First-principles data

We ran hybrid DFT (HSE06) on In$_4$MnLiS$_8$ [Cm] and found that its calculated E$_{gap}$ is 0.67 eV.